First-principles data

Q: What does HSE06 on r²SCAN geometries give for an O atom (bonded to 4 Zn at 1.94 to 2.11 Å) in amorphous Ga-Zn mixed oxide with a molar Ga-to-Zn ratio of 1:1 (defect-free quenched configuration #2) (remark: such values missed their lab check; a learned potential made the glass)?
A: The ¹⁷O quadrupole coupling C_Q (eQV_zz/h) is -2.86 MHz.

Task: estimate the LAK on r²SCAN geometries result for an O atom (bonded to 1 In, 1 Ga and 1 Zn at 1.88 to 2.07 Å) in amorphous InGaZnO4 (cooled at 270 K/ps) (defect-free, quenched sample 2) (remark: such values missed their lab check; a learned potential made the glass).
Answer: ¹⁷O quadrupole coupling C_Q (eQV_zz/h) 3.94 MHz